DFT results

Within an index that was given by hand, Ge2Rh2Sr [I4/mmm, No. 139] (gap: HSE06, wavelength: 365, period: 100, width: 30, height: 150) (remark: with an index that was given by hand) is found to have a WGP extinction ratio at λ = 365 nm of 24.6 dB, an optical transmittance of the wire grid at a wavelength of 365 nm of 67 %, a film refractive index at 365 nm of 1.72 and a film extinction coefficient at 365 nm of 2.82.
Al5ScTi2 [I4/mmm, No. 139] was studied in GGA-PBEsol, where its logarithmic average phonon frequency ω_log equals 24.9 meV and its twice the first moment of the Eliashberg function α²F(ω) equals 202 meV².
GaO3Sc [C2/m, No. 12] was studied in r²SCAN with independent particles and HSE06's gap, at 589 nm, where its optical birefringence at λ = 589 nm (provided ħω is below the direct bandgap) equals 0.069 and its n at 589 nm (for ħω < direct E_g) equals 1.92.
Ga2Mg3Se6 [R3, No. 146] was studied in r²SCAN+rVV10, where its enthalpy of formation equals -1.07 eV atom⁻¹.
spinel cadmium iron oxide was studied in r²SCAN+U (remark: without scattering by spins), where its κ_ph,a (300 K, r2SCAN+U BTE) equals 10.24 W m⁻¹ K⁻¹, its b-axis κ_L at 300 K from the phonon BTE with r2SCAN+U equals 10.24 W m⁻¹ K⁻¹, its κ_L along c at 300 K (r2SCAN+U, phonon BTE) equals 10.24 W m⁻¹ K⁻¹, its phonon thermal conductivity κ_ph in the direction where it is highest, from the Boltzmann equation with r2SCAN+U at 300 K equals 10.24 W m⁻¹ K⁻¹ and its directionally averaged isotopically pure lattice thermal conductivity κ_lat at 300 K from the Boltzmann transport equation with r²SCAN+U equals 10.35 W m⁻¹ K⁻¹.
Cd2MgS4Zn [I-4, No. 82] was studied in r²SCAN+rVV10, where its total magnetic moment per atom equals 0.00 μB per atom.
Within DD-RSH-CAM with spin-orbit coupling, CuGaMg2S4 [I-42m, No. 121] is found to have an offset of the lowest direct gap above the band gap calculated with DD-RSH-CAM of 0.00 eV.
Within r²SCAN+rVV10, BiCTi3 [Pm-3m, No. 221] is found to have a bulk elastic modulus of 138 GPa.
Rh2O3 [R-3c] was studied in PBEsol, of the electrons alone, at long wavelengths, where its RI equals 4.427 and its refractive index anisotropy (Δn) equals 0.270.
the NiPrZn(10-12) surface [P-62m, No. 189] (no spin) was studied in r²SCAN, where its electron work function equals 3.07 eV.
Y2MoO6 [C2/c] was studied in HSE06, on the structure from r²SCAN, where its high-frequency dielectric constant (HSE06) equals 4.11.
Within r²SCAN, AgNV2 [P63/mmc, No. 194] is found to have a shear modulus μ of 87 GPa and a tensile modulus of 219 GPa.
GeMg4N4 [P-1, No. 2] was studied in r²SCAN, where its enthalpy of formation equals -0.82 eV atom⁻¹.
Au2GeO3 [Cmc21, No. 36] was studied in HSE, where its calculated E_g equals 0.57 eV.
PbB2Se4 [I422] was studied in a calculation of effective masses (r²SCAN on HSE06's structure, without spin-orbit coupling), where its splitting between the top two valence bands at the VBM equals 0.50 eV.
ordered AlSb0.75As0.25 [I-42m, No. 121] (temperature: 300) was studied in Boltzmann equation in r²SCAN, where its κ_l,avg (300 K, phonon BTE, r2SCAN) equals 41.14 W m⁻¹ K⁻¹, its minimum principal component of κ_ph(300 K) from the BTE at the r²SCAN level equals 38.10 W m⁻¹ K⁻¹, its highest-to-lowest directional ratio of lattice thermal conductivity κ_l at 300 K obtained by solving the BTE with r2SCAN force constants equals 1.12, its r2SCAN BTE mode-averaged phonon linewidth normalized by frequency at 300 K equals 0.20 % and its fractional contribution of intermode tunnelling to κ_ph at T = 300 K from the phonon Boltzmann equation in r2SCAN equals 0.00 %.